Simulation summary

At the HSE06-D3(BJ)//r2SCAN+rVV10 level, the reaction Al(CH3)2* → AlCH3* + CH3* (decomposition of an adsorbed fragment; the group's CH3 moves to a surface Ga atom that is two bonds from its site, and its Al atom bonds to a surface As atom that is bonded to its site) at a threefold atom at the trench's edge and the dimer atom that it bears (Ga-CH3 and As-Al(CH3)2) on otherwise clean GaAs(001)-β2(2×4) (2.55 nm² cell) (remark: not checked against measurements; the surface rearranged as it relaxed) shows a ΔE_rxn of 0.55 eV. At the RPBE level, bcc Mo Σ5 (310)[001] symmetrical tilt grain boundary with Cr impurity (A = 0.78 nm² per solute) (remark: the same calculation in r2SCAN missed its lab check) shows a solute binding energy at the most stable site relative to a substitutional site in bulk Mo, negative if bound of -0.17 eV. At the r2SCAN level, an O vacancy with added 2 H near the interface of SiO2 on the polar faces of 4H-SiC (2.6 Å inside the amorphous SiO2 layer from interface 1, which it forms with the Si face ((0001)) of 4H-SiC) (remark: one site in one model; includes a wider rearrangement of the stack; its rebonding leaves an atom further out short of a bond; not checked against measurements) shows a total binding energy with respect to 2 isolated H atoms (positive = stable), with the charge state held at +2 of 6.00 eV and a binding energy (positive if bound) relative to 2 free H atoms (Fermi level at the VBM of 4H-SiC) of 6.00 eV. According to optB86b-vdW, 4 layers of GaSe stacked AbbA CaaC AbbA BccB (anion sites in capitals) (stacking notation starts at the bottom, capitals mark anions) (remark: not checked against measurements) has a VB edge position relative to E_vac on the upper side of -5.420 eV and a conduction band edge E_c relative to the vacuum level on the upper side of -4.307 eV. According to HSE06 on r2SCAN geometries, an O atom (bonded to 4 Zn; 3.59 Å from the defect) at an O vacancy (charge +2; the missing O was bonded to 2 In and 2 Zn; nearest metals In at 2.4 Å, In at 2.5 Å, Zn at 2.5 Å, Zn at 2.9 Å and Zn at 2.9 Å) in amorphous InZnO_x (In/Zn = 1/3) (remark: such values missed their lab check; a learned potential made the glass) has a ¹⁷O QCC (C_Q) of 1.72 MHz. At the HSE06 level, Mg at the Hf position paired with Ta at the Hf position in m-hafnium oxide (charge -2, spin 1/2, about C1 symmetry, nucleus: O with 3 Hf at 2.11 to 2.26 Å and 1 Ta at 2.21 Å, 2.21 Å from the atom with the most spin) shows a principal component of A(¹⁷O) with the smallest absolute value of 3.62 MHz, a ¹⁷O principal hyperfine coupling constant (middle by magnitude) of 5.50 MHz, a ¹⁷O A-tensor eigenvalue of largest magnitude of -7.63 MHz and a core-polarization contribution to the ¹⁷O isotropic hyperfine coupling constant of 1.71 MHz. According to HSE06, As on N's site next to Zn on Ga's site in wurtzite GaN (P63mc) (charge 0, spin 1/2, about Cs symmetry, nucleus: Ga with 3 N at 1.92 to 1.93 Å and 1 As at 2.29 Å, 2.29 Å from the atom with the most spin) (remark: the isotropic part lacks core polarization) has a Fermi contact term for ⁶⁹Ga of -42.4 MHz and a dipolar hyperfine coupling T(⁶⁹Ga) (A∥ = A_iso + 2T) of 3.48 MHz. At the LC-ωPBE-D3(BJ)/SMD//B3LYP-D4 level, Si–Ge bond cleavage in Si(OH)F2-GeH3 (a cluster model of SiGe) by F⁻ in aqueous solution (associative attack at 1 molar etchant, with 3 more water molecules included explicitly) (remark: this method missed its lab check) shows a Gibbs free energy of the reactant complex relative to the separated reactants at 25 °C of 19.1 kJ/mol, a G(first intermediate, adduct) − G(separated reactants) at 25 °C of -4.3 kJ/mol, a Gibbs energy at 25 °C of the second transition state, where the silicon–germanium bond breaks, referenced to infinitely separated reactants of 70.9 kJ/mol, a second-intermediate free energy referenced to the free reactants (bond broken, entering group bonded to the centre, 25 °C) of 50.8 kJ/mol, a Gibbs energy at 25 °C of the third reaction intermediate (bond broken, new group bonded to the center) minus that of the separated reactants of 60.9 kJ/mol and a G_rel of the product complex (25 °C, reference: infinitely separated reactants) of -95.8 kJ/mol. According to HSE06, Mg at the B position paired with O at the N position in zinc-blende boron nitride (lowest-energy structure taken separately for each charge) (remark: not checked against measurements) has a formation energy relative to the unstrained crystal at -1.5% hydrostatic volume strain, defect charge 0 of 360 meV, a formation energy relative to the unstrained crystal at +1.5% hydrostatic volume strain, defect charge 0 of -353 meV, a ΔE_f at -2% biaxial strain in the (001) plane, lowest-energy defect orientation, q = 0 of 724 meV, a ΔE_f at +2% biaxial strain in the (001) plane, lowest-energy defect orientation, q = 0 of -756 meV, a ΔE_form (-1% strain, uniaxial stress ∥ [110], q = 0, most stable orientation) of 179 meV and a ΔE_form (+1% strain, uniaxial stress ∥ [110], q = 0, most stable orientation) of -195 meV. At the HSE06 level, B at the Al position paired with Sc at the Al position in wurtzite aluminum nitride (lowest-energy structure taken separately for each charge) (remark: not checked against measurements) shows a relaxation volume in charge state -1 with the Fermi level at the valence band maximum of -1.4 Å^3, a defect relaxation volume in charge state -1 at E_F = E_CBM of -8.4 Å^3, a linear strain dependence of the formation energy under in-plane biaxial tension on (001), defect charge -1, Fermi level pinned at the valence band edge of -155 meV/%, a minimum ∂E_form/∂ε over orientations, uniaxial tension along [100] with lateral relaxation, charge state -1, Fermi level at E_v of -83 meV/% and a maximum strain derivative of the defect formation energy over orientations, uniaxial tension along [100], charge state -1, Fermi level at the VBM of -35 meV/%. At the HSE06 on r2SCAN geometries level, an O atom (bonded to 1 Ga and 2 Zn; 3.43 Å from the defect) at interstitial H (charge +1; as a hydroxyl; nearest metals Ga at 2.4 Å, Zn at 2.6 Å, Ga at 2.7 Å, Ga at 2.9 Å and Zn at 3.0 Å) in amorphous In-Ga-Zn oxide (In:Ga:Zn = 1:3:2) (remark: such values missed their lab check; a learned potential made the glass) shows a ¹⁷O QCC (C_Q) of 4.84 MHz. At the ωB97M-V//r2SCAN+rVV10 level, the reaction In(OH)* + F* + H2O(g) → In(OH)2* + HF(g) at a top In atom (originally bonded to 3 O and 3 F) on surface-fluorinated bixbyite In2O3(111) (F coverage: 3.4 atoms/nm²) (periodic surface cell, 1.78 nm² in area) (remark: not checked against measurements) shows a reaction energy for uptake of the ligand of 0.18 eV.